Computed values

compound  system  method  remark  d(Rh–C) at the transition state for the bond being cleaved [Å]  transition-state imaginary-mode wavenumber with immobile slab atoms, sign dropped [cm-1]  Bader charge on the adsorbate in the transition state (net) [e]  E_ZPE(TS) − E_ZPE(IS) [eV]
Rh(acac)(CO)2* → Rh(acac)(CO)* + CO* (acac = acetylacetonate) on Rh(211) with a preadsorbed NH layer of 7.9 per nm²  1.78 nm² cell, acac: acetylacetonate  rev-vdW-DF2  the barrier may be too high, as the path starts above the reactants' lowest state; the layer rearranges into a higher form than its reference, and a lower one may exist  2.29  191  -0.63  -0.05